Computed values

| Compound | Symmetry | Case | Functional | Remark | Result |
|---|---|---|---|---|---|
| cubic indium(III) arsenide (InAs) | F-43m | full screw dislocation, Burgers vector 1/2⟨110⟩, line along ⟨110⟩, core structure: shuffle set, in the middle of a six-membered ring, dipole array with cores 21 Å apart | DFT-r2SCAN | not checked against measurements | minimum relative change in atomic Voronoi volume at the dislocation core, relative to bulk -2.9 %; maximum change in atomic Voronoi volume relative to bulk at the dislocation core 1.1 % |
| ZrCp(NMe2)3 adsorbed on amorphous Al2O3 with 7.2 OH per nm² | - | coverage 0.45 per nm², intact | RPBE-D3//r²SCAN+rVV10 | not checked against measurements; one small patch, and a learned potential made the glass; the surface is metastable, as it has a lower form; at best metastable, as a reacted form is lower in r2SCAN+rVV10; a bond of the surface opens | adsorption energy E_ads (negative = exothermic) -1.59 eV |
| monoclinic hafnium dioxide | - | complex formed by substitutional magnesium on the hafnium site and substitutional nitrogen on the oxygen site, charge 0, at a 3-fold site of O, C1 symmetry, local vibrational mode: the only one, mainly a stretch of O-N | DFT-r2SCAN | - | kinetic energy distribution (KED) fraction for the N atom in the defect 0.55; fraction of the mode's kinetic energy on one O atom 1.39 Å from the defect N atom 0.44 |
| organosilicate glass (SiCOH) with one methyl group to each Si (modelled as Si22C22O33H66) | - | reaction Si-O + H2 → Si-H + H-O of one molecule with one Si-O bond, at one 1.63 Å bond picked for a low product, with the attacked Si bonded to 3 O and 1 C, and the leaving O to 2 Si at an angle of 135° to the bond, with the molecule beside it, before it reacts | r²SCAN+rVV10 | the glass is a bond-switching model | distance between the attacked Si and the leaving O 1.63 Å; internuclear distance r between the target silicon and the molecule's hydrogen atom that attacks it 3.14 Å; H···H distance (attacking atom of the molecule to transferred atom) 0.74 Å; O(leaving)–H(transferred) distance 2.24 Å |